We ran DFT-PBE on potassium aluminum titanium oxide (KAlTi₂O₆) in P4/mmm and found that its atomic volume is 11.5 A^3/atom. When LaScB₂S₆ in R3̄ is calculated with revTPSS, the atomic volume is 22.1 A^3/atom. We ran DFT-PBE on potassium gadolinium chromium oxide (KGdCr₂O₆) in P4/mmm and found that its atomic volume is 11.1 A^3/atom. We ran rev-vdW-DF2 on ordered Hf₀.₅Zr₀.₂₅Ti₀.₂₅S₀.₅Se₁.₅ in Cm (+0.75% biaxial strain in the (100) plane) and found that its atomic volume is 23.7 A^3/atom.